PBE run on trigonal TaNbC in P3m1, (11-20) slab, film thickness 7.8 Å finished: mean nearest-neighbour distance = 2.127 angstrom, slab thickness d between the centres of the outermost atoms = 6.121 angstrom, minimum interatomic distance = 2.094 angstrom